Compound & Symmetry & Functional & Energy of mixing from InCuSb and InCuBi in the F-43m structure [meV/atom] \\
\hline
indium copper bismuth antimonide In4Cu4Bi3Sb & P-43m & DFT (r2SCAN) & -0.100 \\